Calculated properties

formula	case	theory	remark	result
non-crystalline In–Ga–Zn oxide with [In]:[Ga]:[Zn] = 2:1:1	O atom (of those within 4 Å) whose 1s level changes most at an O vacancy holding one H (charge -1; with two electrons trapped on metals)	LAK on r2SCAN geometries	such values missed their lab check; a learned potential made the glass; most sites may ionize in a larger cell; some sites aren't minima in HSE06; some sites include a lasting rearrangement of the glass; most sites are probably less stable than at charge +1	absolute value of C_Q(¹⁷O), averaged over 17 sites 3.87 MHz; minimum magnitude of the ¹⁷O quadrupolar coupling constant C_Q over 17 sites 1.56 MHz; maximum magnitude of the ¹⁷O quadrupolar coupling constant C_Q over 17 sites 5.73 MHz; 1σ dispersion in the magnitude of C_Q (e²qQ/h) for ¹⁷O over 17 sites 1.26 MHz; unsigned ¹⁷O QCC (C_Q), avg. of the 4 O(2 In, 1 Ga) sites 4.77 MHz; size of the quadrupole coupling C_Q of ¹⁷O (mean over the 3 sites where it's bonded to 3 In) 4.82 MHz
amorphous In-Ga-O with In:Ga = 1:1	O atom (neighbours In at 2.02 Å (which has 4 O), In at 2.06 Å (5 O), In at 2.16 Å (6 O)), defect-free quenched configuration #1	HSE06 ΔSCF on r2SCAN geometries	not checked against measurements; a learned potential made the glass	E_B(O 1s) − ⟨E_B(O 1s, defect-free film)⟩ -0.38 eV
Si(100)(2×1)-F, one F atop each dimer atom	etch step (*Si)2SiF2 + F2(g) → (*Si)SiF3 + *SiF (F2 breaking the Si-Si back bond; once the site has reacted with 1 F2), 1.18 nm² slab cell	rev-vdW-DF2//r2SCAN+rVV10	not checked against measurements	ΔE_rxn (separated reactants → product) -7.06 eV; lowest reaction energy found among the sites, separated reactants to product -7.42 eV
Mo(CH3)Cl3 adsorbed on Mo(110)	-	rev-vdW-DF2	a bond is so stretched that an adsorbate may be little more than its pieces	Bader charge on the adsorbate (net) -1.41 e; ΔΦ upon adsorption (1 adsorbate per 1.12 nm²) -0.33 eV; highest harmonic wavenumber of the adsorbate 2987 cm-1
bare amorphous InGaZnO4	O atom (bonded to 2 H, and to Zn of the surface; donating an H bond to O) of intact adsorbed H2O, coverage 0.86 per nm²	r2SCAN ΔSCF on r2SCAN+rVV10 geometries	its lab check passed, but had no case like this; one small patch, and a learned potential made the glass; at best metastable, as a reacted form is lower	O 1s XPS binding energy referred to the vacuum level of the surface before adsorption and calibrated to a single measured peak 539.60 eV; oxygen 1s core-electron binding energy shift (ΔCEBE) from the same level in the substrate 3.56 eV; initial-state term of ΔE_B(O 1s) relative to the substrate line 1.64 eV; ΔBE_final(O 1s) vs. substrate peak 1.92 eV
a-SiBCN containing 8 at.% H (Si28B24N54C8H10 cell)	reaction B-N + NH3 → B-NH2 + H-N of one molecule with one B-N bond, at one 1.51 Å bond picked for a low product, with the attacked B bonded to 3 N, and the leaving N to 1 B and 2 Si at angles of 96° and 105° to the bond, before the molecule comes	r2SCAN+rVV10	the glass is a bond-switching model	Bader charge on the attacked B atom 2.26 e; Bader charge on the leaving N atom -2.31 e
SiH adlayer on the Si-terminated MoSi2(112) surface (tetragonal phase)	slab cell with a surface area of 1.24 nm²	r2SCAN+rVV10//rev-vdW-DF2	not checked against measurements	ΔE_f per adsorbate at 0.8 nm^-2 vs. SiH4(g) and H2(g), mean -0.36 eV; ΔE_f per adsorbate at 7.3 nm^-2 vs. SiH4(g) and H2(g), mean -0.28 eV; ΔE_f per adsorbate at 9.7 nm^-2 vs. SiH4(g) and H2(g), mean -0.20 eV
gaseous SnCl4(OH2)	name: aquatetrachlorotin	binary-encounter-Bethe (BEB) theory on Hartree-Fock orbitals with an ωB97M-V threshold	not checked against measurements	total EI cross section (100 eV) 16.7 Å²; total EI cross section (200 eV) 13.1 Å²; total EI cross section (500 eV) 7.55 Å²; total EI cross section (1000 eV) 4.54 Å²